According to DLPNO-CCSD(T)/CBS//B3LYP-D4 plus ωB97M-V/SMD solvation, the aqueous cleavage of the Si-N bond of Si(OH)2F-NHSiH3 (a cluster model of silicon nitride) by HF with HCl (3 further explicit waters, etchant at 1 mol/L, its parts already together, associative path) (remark: this method missed its lab check; the change with temperature is unreliable; ωB97M-V's Si-N barriers are far below those from measured etch rates) has a per-bond log10 TST rate (rate in s⁻¹) for 1 M preassociated etchant at T = 80 °C of 6.5.

According to PBE0-D3(BJ)/SMD//B3LYP-D4, the aqueous cleavage of the Si-C bond of SiF3-CH2Si(OH)3 (a cluster model of SiC or SiCO) by acid hydrolysis with H3O⁺ (3 further explicit waters, etchant at 1 mol/L, associative path) (remark: this method missed its lab check; the change with temperature is unreliable; probably too high, as the hydronium must stay beside the bond) has a log10 of the Eyring rate constant per bond (s⁻¹) at 80 °C and 1 M etchant of -15.3 and a log10 of the Eyring rate constant per bond (s⁻¹) at 160 °C and 1 M etchant of -12.2.

At the ωB97M-V/C-PCM//B3LYP-D4 level, the reaction of H3PO4 with Ge(OH)3–OSiH3 (model compound for oxidized SiGe) that cleaves the Ge–O linkage in aqueous solution (no additional explicit waters, 1 M etchant, associative pathway) (remark: this method missed its lab check; the change with temperature is unreliable) shows a log10 of the Eyring rate constant per bond (s⁻¹) at 80 °C and 1 M etchant of 6.0 and a log10 of the Eyring rate constant per bond (s⁻¹) at 160 °C and 1 M etchant of 5.6.

At the PBE0-D3(BJ)/SMD//B3LYP-D4 level, the aqueous cleavage of the Si-Si bond of SiF-Si at a corner of a ten-atom cage cut from silicon and capped with H, as on a (111) face (a cluster model of silicon) by acid hydrolysis with H3O⁺ (3 extra explicit H2O, [etchant] = 1 M, associative pathway) (remark: this method missed its lab check; the change with temperature is unreliable; rough, as its top isn't a saddle; a lower path may exist; probably too high, as the hydronium must stay beside the bond) shows a log10 of the Eyring rate constant per bond (s⁻¹) at 80 °C and 1 M etchant of -13.4 and a log10 of the Eyring rate constant per bond (s⁻¹) at 160 °C and 1 M etchant of -10.5.

At the ωB97M-V/SMD//B3LYP-D4 level, the Ge-Ge bond oxidation of GeH2(GeH3)-GeH3 (germanium cluster model) by H2O2 with HF in aqueous solution (one-step oxidation mechanism, with 3 additional explicit waters, etchant as a preformed complex at 1 M) (remark: this method missed its lab check; B3LYP-D4 and ωB97M-V disagree, so the saddle may be misplaced; probably too high, as this functional overestimates saddles with a long O-O bond; ωB97M-V's barriers for Ge and SiGe are far above those from measured etch rates) shows a per-bond log10 TST rate (rate in s⁻¹) for 1 M preassociated etchant at T = 25 °C of -16.2.

At the PBE0-D3(BJ)/SMD//B3LYP-D4 level, HO2⁻ cleavage of the Si–N bond in Si(NH2)2(OH)–N(SiH3)2 (Si3N4 cluster model) in aqueous solution, without O–O bond scission (3 extra explicit H2O, [etchant] = 1 M, associative pathway) (remark: this method missed its lab check; the change with temperature is unreliable; ωB97M-V's Si-N barriers are far below those from measured etch rates) shows a log10 of the Eyring rate constant per bond (s⁻¹) at 80 °C and 1 M etchant of 3.0.

According to LC-ωPBE-D3(BJ)/SMD//B3LYP-D4, the reaction of H2O2 with Hf(OH)3–OHf(OH)3 (model compound for HfO2) in water that cleaves the Hf–O linkage but not the reagent's O–O bond (3 additional explicit water molecules, 1 M etchant, pathway in which the metal first binds the incoming group) (remark: this method missed its lab check; the change with temperature is unreliable; the metal has fewer neighbors than in many solids, so may react far more easily than its film; the metal may hold too few waters; ωB97M-V's barriers on metals are below measured ones; forms with a further bridge, which can be much lower, were left out) has a log10 of the Eyring rate constant per bond (s⁻¹) at 80 °C and 1 M etchant of 4.2.

At the r²SCAN-D4/SMD//B3LYP-D4 level, the cleavage of the Si–N bond by H3PO4 in water for the SiF3-N(CH3)2 cluster model of SiCN (3 extra explicit H2O, [etchant] = 1 M, associative pathway) (remark: this method missed its lab check; the change with temperature is unreliable; another path, with a much lower barrier, may be taken instead; rough, as its top isn't a saddle; ωB97M-V's Si-N barriers are far below those from measured etch rates) shows a log10 of the Eyring rate constant per bond (s⁻¹) at 80 °C and 1 M etchant of 3.3 and a log10 of the Eyring rate constant per bond (s⁻¹) at 160 °C and 1 M etchant of 5.4.

At the r²SCAN-D4/SMD//B3LYP-D4 level, the aqueous cleavage of the In-N bond of In(OH)2(H2O)-NHIn(OH)2(H2O) (a cluster model of InN) by F⁻ (3 further explicit waters, etchant at 1 mol/L, a path on which the metal first binds the new group) (remark: this method missed its lab check; the change with temperature is unreliable; the metal has fewer neighbors than in many solids, so may react far more easily than its film; the metal may hold too few waters; ωB97M-V's barriers on metals are below measured ones; forms with a further bridge, which can be much lower, were left out) shows a log10 of the Eyring rate constant per bond (s⁻¹) at 80 °C and 1 M etchant of 3.9.

According to r²SCAN-D4/SMD//B3LYP-D4, the Hf-O bond-breaking reaction in wet etching of Hf silicate by aqueous HCl (cluster model Hf(OH)3-OSi(OH)3) (3 additional explicit water molecules, 1 M preassociated etchant, incoming ligand binds to the metal first) (remark: this method missed its lab check; the metal has fewer neighbors than in many solids, so may react far more easily than its film; the metal may hold too few waters; ωB97M-V's barriers on metals are below measured ones; forms with a further bridge, which can be much lower, were left out) has a per-bond log10 TST rate (rate in s⁻¹) for 1 M preassociated etchant at T = 25 °C of 1.2.

At the PBE0-D3(BJ)/SMD//B3LYP-D4 level, aqueous-phase rupture of the Si–O linkage in Si(OSiH3)3-OSiH3, a cluster mimicking SiO2, by a pair of HF molecules (reactants plus 3 explicit H2O, preformed etchant complex conc. 1 M, associative mechanism) (remark: this method missed its lab check; the change with temperature is unreliable) shows a per-bond log10 TST rate (rate in s⁻¹) for 1 M preassociated etchant at T = 80 °C of -0.2.

At the LC-ωPBE-D3(BJ)/SMD//B3LYP-D4 level, the wet-etch step in which OH⁻, with N(CH3)4⁺ present, breaks the Si-Si bond of Si(OH)2-Si on an edge of a ten-atom silicon cluster terminated by H (cluster model of the (100) Si face), in aqueous solution (reactants plus 3 explicit H2O, preformed etchant complex conc. 1 M, associative mechanism) (remark: this method missed its lab check; the change with temperature is unreliable) shows a per-bond log10 TST rate (rate in s⁻¹) for 1 M preassociated etchant at T = 80 °C of 4.2.